DFT results

Task: estimate the r2SCAN result for yttrium copper antimonide (YCuSb2) in P4/nmm.
Answer: shear modulus 28 GPa and Young's modulus 74 GPa

Q: What does r2SCAN give for AlLiKRbF6 in F-43m?
A: The shear modulus is 24 GPa and the Young's modulus is 64 GPa.

Task: estimate the r2SCAN+rVV10 result for tetragonal potassium azide.
Answer: shear modulus 15 GPa and Young's modulus 39 GPa

Task: estimate the r2SCAN+rVV10 result for Cs2GaIO6 in P-3m1.
Answer: shear modulus 16.6 GPa and Young's modulus 43.7 GPa

Task: estimate the PBE result for intermetallic MgGa in P4/mmm.
Answer: shear modulus 21 GPa and Young's modulus 54 GPa

Task: estimate the r2SCAN result for lanthanum scandium nickel carbide (LaScNi2C4) in C2/m.
Answer: shear modulus 86 GPa and Young's modulus 220 GPa

Q: What does r2SCAN give for lithium carbide (LiC6) in P6/mmm?
A: The shear modulus is 126 GPa and the Young's modulus is 301 GPa.

Q: What does r2SCAN give for intermetallic MgIr2Pt2Zn3 in P4/mmm?
A: The shear modulus is 77 GPa and the Young's modulus is 205 GPa.

Task: estimate the r2SCAN result for marcasite-type osmium diphosphide.
Answer: shear modulus 171.6 GPa and Young's modulus 410 GPa

Task: estimate the r2SCAN result for potassium dithioferrate (KFeS2) in C2/c.
Answer: shear modulus 11 GPa and Young's modulus 29 GPa

Q: What does r2SCAN give for thallium hexachlorostannate (Tl2SnCl6) in Fm-3m?
A: The shear modulus is 9 GPa and the Young's modulus is 23 GPa.

Q: What does PBE give for CrV2Si3B3 in Cmcm?
A: The shear modulus is 193 GPa and the Young's modulus is 451 GPa.

Task: estimate the r2SCAN result for Na2ZnAu2Te3 in P63mc.
Answer: shear modulus 14 GPa and Young's modulus 37 GPa

Q: What does r2SCAN give for OsSbAs in P212121?
A: The shear modulus is 112 GPa and the Young's modulus is 270 GPa.

Task: estimate the r2SCAN result for intermetallic RuBe3 in Pm-3m.
Answer: shear modulus 49 GPa and Young's modulus 135 GPa

Q: What does r2SCAN+U give for Al2Mn3Ge3O12 garnet?
A: The shear modulus is 82 GPa and the Young's modulus is 209 GPa.